First-principles data

SeS5 [C2, #5] by PBE+D3(BJ) -> enthalpy of mixing ΔH_mix with respect to pure P3121 selenium and P3121 sulfur 16.43 meV/atom
selenium disulfide (SeS2) [C2, #5] by r²SCAN+D3(BJ) (remark: doubtful: it includes the strain energy of another functional's geometry) -> enthalpy of mixing ΔH_mix with respect to pure P3121 selenium and P3121 sulfur 26.26 meV/atom